First-principles data

Crystal, Symmetry, Case, Theory, Computed largest spacing between adjacent energy levels near the Fermi level [eV], Computed HOMO-LUMO gap [eV]
tetragonal Rb2CaCl2I2, I4/mmm, -, DD-r²SCANH, 6.864, 6.864
monoclinic ordered In0.5Al0.5As0.375Sb0.625, Cm, "neutral point defect In_i, 32-atom supercell", r²SCAN, 0.227, 0.000
tetragonal silver thioarsenate, I-42m, -, HSE06, 1.633, 1.633
tetragonal LiSrP, P4/nmm, "point defect Te_P, site fraction 1/16", vdW-DF-C09, 0.963, 0.000